Computed values

Formula  Symmetry  Theory  E$_g$^dir − E$_g$ (DD-r2SCANH) [eV]
Ba3Hf2O7  I4/mmm  DD-r2SCANH with spin-orbit coupling  0.05
hexagonal aluminum monotelluride  P6$_3$/mmc, No. 194  DD-r2SCANH with spin-orbit coupling  1.18